Task: estimate the r²SCAN+SOC result for Zr6Ge2N (P-31m, trigonal).
Answer: density of electronic states g(E) within roughly 0.2 eV on either side of the Fermi level 0.725 states/eV per atom

Task: estimate the GW (G₀W₀@PBEsol) result for face-centered cubic molybdenum.
Answer: density of electronic states g(E) within roughly 0.2 eV on either side of the Fermi level 1.295 states/eV per atom and Fermi-surface average of vF 5.053 10⁵ m/s